DFT results

HSE06 hybrid DFT run on Pb2O3 in P-31m finished: calculated lowest direct bandgap = 3.21 eV
HSE06 hybrid DFT run on RbGa3F8 in P-1 finished: calculated lowest direct bandgap = 6.76 eV, calculated band gap including spin-orbit coupling = 6.69 eV